{"compound": "orthorhombic CNNbW", "space_group": "No. 51", "system": "Mo_W center, x_Mo = 12.5%", "method": "rSCAN", "density of states within about 0.4 eV of the Fermi level [states/eV per atom]": 0.227}
{"compound": "tetragonal CO₂Ti₂", "space_group": "No. 119", "method": "DFT-PBEsol", "lattice constant a [Å]": 3.267, "lattice constant c [Å]": 11.74, "density [g/cm³]": 3.704, "mean distance to the nearest neighbour [Å]": 1.875, "shortest distance between two atoms [Å]": 1.835}
{"compound": "chalcopyrite As₂SnZn", "space_group": "No. 122", "method": "DFT-PBE", "computed gap between filled and empty levels [eV]": 0.000}
{"compound": "orthorhombic O₈Ti₂VW", "space_group": "No. 35", "system": "neutral Va_Ti center (site 1 of 2), relative to the pure elements, supercell of 24 atoms", "method": "DFT-PBE", "remark": "doubtful", "formation energy [eV]": 4.33}
{"compound": "orthorhombic HfSi₄Ti", "space_group": "No. 38", "system": "(010) surface, 3.6 Å thick", "method": "BLYP", "work function [eV]": 3.82}
{"compound": "rhombohedral CGeSn₂", "space_group": "No. 160", "system": "(112̄0) surface, 5.9 Å thick", "method": "DFT-PBE", "remark": "doubtful: it includes the strain energy of another functional's geometry", "surface energy [J/m²]": 0.32}
{"compound": "tetragonal RuSn₂", "space_group": "No. 140", "system": "As_Sn center, x_As = 25%", "method": "DFT-PBEsol", "lattice constant a [Å]": 6.210, "lattice constant c [Å]": 5.692, "mean distance from the doped site to its 15 nearest neighbours [Å]": 3.152, "change in volume per atom [%]": -4.609}
{"compound": "monoclinic PdSe₆Ta₂", "space_group": "No. 12", "system": "sheet, 2-layer stack", "method": "PBE+D3(BJ)", "cleavage energy [J/m²]": 0.56}
{"compound": "In2Ga2AlP5", "space_group": "Imm2", "method": "DFT-PBEsol", "volume [Å³ per atom]": 22.1}
{"compound": "monoclinic CSi₂", "space_group": "No. 12", "method": "DFT-PBE", "volume [Å³ per atom]": 13.4}
{"compound": "orthorhombic BCoFe", "space_group": "No. 46", "system": "(010) surface, 5.0 Å thick", "method": "DFT-PBE", "density of states within about 0.2 eV of the Fermi level [states/eV per atom]": 0.857, "spin polarisation near the Fermi level [%]": -42.31, "largest spin moment on one atom [μB]": 2.773}
{"compound": "cubic BrNaO₃", "space_group": "No. 198", "system": "(001) surface, 13.3 Å thick", "method": "DFT-PBE", "ionization energy [eV]": 6.52}
{"compound": "tetragonal Cd₂Te₅Zn₃", "space_group": "No. 119", "method": "HSE06+D3(BJ)", "computed widest gap near the Fermi level [eV]": 1.877, "computed gap between filled and empty levels [eV]": 1.877, "experiment": "Cd0.4Zn0.6Te (alloy, zincblende, F-43m): optical gap = 1.7 eV (film, direct, thermally evaporated, annealed at 400 C in Ar, UV-VIS-NIR spectroscopy)"}
{"compound": "cubic SSe₃Sr₄", "space_group": "No. 221", "method": "HSE03", "remark": "doubtful: it includes the strain energy of another functional's geometry", "energy of mixing from SrSe and SrS in the Fm-3m structure [meV/atom]": 10.51}
{"compound": "cubic La2O3", "space_group": "Ia-3", "system": "Lu substituting for La (site 2 of 2), 1 in 16", "method": "r2SCAN+D3(BJ)", "substitution energy [eV]": -0.12}
{"compound": "hexagonal diamond Si", "space_group": "No. 194", "system": "(112̄0) surface, hydrogen-terminated film, 9.6 Å thick", "method": "DFT-PBEsol", "electron affinity [eV]": 3.51}
{"compound": "monoclinic GeO₄Si", "space_group": "No. 14", "system": "(001) surface, 9.4 Å thick", "method": "PBE+D3(BJ)", "electron affinity [eV]": 4.46}
{"compound": "monoclinic HfS₄Sn", "space_group": "No. 12", "system": "sheet, 1L", "method": "PET-OMat-S (machine-learned potential)", "remark": "doubtful: it includes the strain energy of another functional's geometry", "formation energy [eV per atom]": -0.94}
{"compound": "PtCuAl3", "space_group": "P3m1", "method": "DFT-PBE", "lowest optical phonon at the zone centre (negative if imaginary) [cm⁻¹]": 107.0}
{"compound": "R-Nb₂O₅", "system": "(100) surface, 6.4 Å thick", "method": "PET-OMat-S (machine-learned potential)", "surface energy [J/m²]": 0.62}
{"compound": "rock-salt PbSe", "space_group": "Fm-3m", "system": "(001) surface, 18.6 Å film", "method": "DFT-PBE", "electron affinity [eV]": 3.66, "experiment": "PbSe (Fm-3m): electron affinity = 4.2 eV"}
{"compound": "monoclinic S₃Se₅Sn₈", "space_group": "No. 8", "method": "DFT (LDA)", "electron effective mass [electron masses]": 0.20}
{"compound": "orthorhombic Pb₃S₂Se", "space_group": "No. 71", "method": "PET-MAD-S 1.6 (machine-learned potential)", "volume [Å³ per atom]": 27.7}
{"compound": "trigonal MgO₆Zn₅", "space_group": "No. 156", "method": "rev-vdW-DF2", "computed widest gap near the Fermi level [eV]": 0.993, "computed gap between filled and empty levels [eV]": 0.993}
{"compound": "cubic IrPSr", "space_group": "No. 198", "method": "DFT (LDA)", "density of states within about 0.4 eV of the Fermi level [states/eV per atom]": 0.238}
{"compound": "rhombohedral Sb₂Te₃", "space_group": "No. 166", "system": "sheet, 1L", "method": "DFT (LDA)", "remark": "doubtful: it includes the strain energy of another functional's geometry", "formation energy [eV per atom]": -0.05}
{"compound": "monoclinic AsGa₃In₂Sb₄", "space_group": "No. 8", "method": "DFT-r2SCAN", "formation energy [eV per atom]": -0.26}
{"compound": "tetragonal O₂PbZn", "space_group": "No. 99", "system": "sheet, 3-layer stack", "method": "DFT-r2SCAN", "electron effective mass [electron masses]": 0.38}
{"compound": "orthorhombic HfSi₈Ti₆Zr", "space_group": "No. 65", "method": "optB88-vdW", "density of states within about 0.4 eV of the Fermi level [states/eV per atom]": 0.571}
{"compound": "trigonal S₂SeZn₃", "space_group": "No. 156", "system": "(112̄0) surface, 5.8 Å thick", "method": "PBE+D3", "electron affinity [eV]": 3.46}
{"compound": "rhombohedral B₆P", "space_group": "No. 166", "system": "neutral Vac_P center, 28-atom simulation cell", "method": "DFT-PBEsol", "net spin moment of the cell [μB]": 0.908, "largest spin moment on one atom [μB]": 0.219}
{"compound": "rhombohedral As₂BGa", "space_group": "No. 160", "system": "(112̄0) surface, 3.7 Å thick", "method": "DFT-PBEsol", "computed smallest direct gap [eV]": 1.421}